Computed values

formula; symmetry; system; method; remark; result
reaction AlH3(N(CH3)3)* → AlH3* + N(CH3)3* on Al-terminated θ-CuAl2(001) precovered with 0.5 iPr-amd per nm²; -; 1.83 nm² cell, iPr-amd: N,N'-diisopropylacetamidinate; r²SCAN+rVV10//rev-vdW-DF2; "the same calculation in rev-vdW-DF2 missed its lab check on clean surfaces' barriers; only an estimate, as no saddle converged"; "activation barrier relative to the adsorbed reactant 0.87 eV; E_TS − E(gas-phase reactant) -0.99 eV"
W; Im-3m; free-standing 1.12 nm thick (110) film, 5 atomic layers, with 7 F atoms/nm² adsorbed in an ordered layer on the top face, 300 K, current along [001]; PBEsol on rescaled r²SCAN geometries; not checked against measurements; "width-normalized ballistic conductance at ΔE_F = -0.2 eV 14.1 G₀/nm; width-normalized ballistic conductance at ΔE_F = -0.1 eV 14.1 G₀/nm; width-normalized ballistic conductance at ΔE_F = +0.1 eV 15.6 G₀/nm; width-normalized ballistic conductance at ΔE_F = +0.2 eV 16.9 G₀/nm"
amorphous Ga-Zn-O with Ga:Zn = 5:1; -; Ga atom (bonded to 4 O at 1.83 to 1.87 Å) (the 3rd highest in coupling of 3 such), defect-free, quenched sample 7; r²SCAN with semicore states; "such values missed their lab check; a learned potential made the glass"; ⁷¹Ga quadrupole coupling C_Q (eQV_zz/h) -12.5 MHz
cubic BAs; F-43m; vanadium (V, which isn't a vacancy) on B's site, in its lowest form at each charge; DFT-HSE06; not checked against measurements; "min eig(P_ij), elastic dipole tensor, q = -1, E_F − E_VBM = 0 (positive for expansion) 10.8 eV; second-largest principal value of the elastic dipole tensor P_ij at q = -1 with the Fermi level at the valence band edge (positive sign for expansion) 10.8 eV; maximum eigenvalue of the elastic dipole tensor P_ij for q = -1 and E_F = E_VBM (positive = expansive) 11.1 eV"
Si-C bond cleavage of the SiF3-CF3 cluster by molecular HF in aqueous solution (pristine or plasma-exposed low-k film model); -; 3 further explicit waters, etchant at 1 mol/L, associative path; ωB97M-V/SMD//B3LYP-D4; this method missed its lab check; "overall free-energy barrier ΔG‡ (25 °C, largest climb from the reactants or any earlier minimum) 113.9 kJ mol⁻¹; decadic logarithm of the Eyring–Polanyi rate per bond in s⁻¹ at 25 °C with etchant at 1 mol dm⁻³ -7.2; log10 of the bimolecular Eyring rate constant per bond (L mol⁻¹ s⁻¹, 25 °C, dilute limit) 1.9"
additional S atom in a-Ti37Al27C36; -; in one cell, at the highest saddle of the easiest endless path, with nearby atoms Al 2.23, Al 2.33, Al 2.36, Ti 2.39, Ti 2.66 Å away; DFT-r2SCAN; "a learned potential made the glass; no mode is imaginary here, as the unstable one also moves the host"; "lowest of the three S vibrational frequencies with host atoms fixed 149 cm-1; S local vibrational mode (LVM) frequency (middle of three, fixed host) 279 cm-1; sulfur vibrational wavenumber in the fixed host (highest of three modes) 369 cm-1"
anatase TiO2; I41/amd; vanadium (V, which isn't a vacancy) on Ti's site, charge 0, spin 1/2, about Cs symmetry, nucleus: O with 2 Ti at 1.88 to 1.90 Å and 1 V at 2.08 Å, 2.08 Å from the atom with the most spin; DD-PBE0 on HSE06 geometries; -; "isotropic hyperfine interaction with the oxygen-17 nucleus 0.51 MHz; electron–nuclear dipolar coupling constant T for ¹⁷O (A∥ = A_iso + 2T) -2.96 MHz; electric quadrupole interaction constant eQV_zz/h of O-17 1.60 MHz; atomic spin population (Voronoi partitioning) 0.017 electrons"
amorphous Ga2O3; -; "O atom (bonded to 3 Ga; 3.51 Å from the defect) at an O vacancy with one H 2.4 Å away (charge -1; as H on metal; the missing O was bonded to 4 Ga; the metals nearest to the vacant site are Ga at 1.2 Å, Ga at 1.5 Å, Ga at 3.2 Å, Ga at 3.4 Å and Ga at 3.4 Å)"; LAK on r²SCAN geometries; "such values missed their lab check; a learned potential made the glass; metals trap two of the electrons"; oxygen-17 quadrupolar coupling C_Q 3.81 MHz
interstitial O in non-crystalline Ga-Zn oxide of metal ratio Ga:Zn = 1:2; -; at a site where it rests at charge 0 as a peroxide ion, with O bonded to Ga at 1.89 Å, Zn at 1.98 Å, and O bonded to Zn at 1.96 Å, Zn at 1.98 Å; HISS; "a learned potential made the glass; not checked against measurements, and a related check on crystals missed; a single hole may be bound too weakly; one site in one model; includes a lasting rearrangement of the glass; a lower form of another sort isn't counted"; correlation energy U including structural relaxation -0.84 eV
cubic Ga3AlP4; P-43m; molybdenum dopant on an aluminum site (Mo(Al)), an ordered alloy; DFT-HSE06; -; "q_max (stable charge states) 1 e; minimum stable charge state -1 e"
amorphous Ga-Zn-O with Ga:Zn = 1:5; -; O atom (neighbours Ga at 1.86 Å (which has 4 O), Zn at 2.02 Å (4 O), Zn at 2.11 Å (4 O), Zn at 2.14 Å (4 O)), defect-free, quenched sample 6, 1 eV broadening, energy scale calibrated to ZnO's measured peak; r²SCAN with half a core hole; "such values missed their lab check; a learned potential made the glass"; "E_onset (O K-edge, σ = 0.25 Mb) 532.42 eV; center of mass of the O K-edge XAS spectrum between 528 and 548 eV 538.60 eV; energy position of peak 1 of 2 in the O K-edge X-ray absorption near-edge structure 536.3 eV; O K-edge absorption peak energy (2nd of 2 peaks) 545.0 eV"
2H-MoS2; P63/mmc; carbon dopant on a molybdenum site (C(Mo)); DD-RSH-CAM; a charge may not be stable; minimum stable charge state -2 e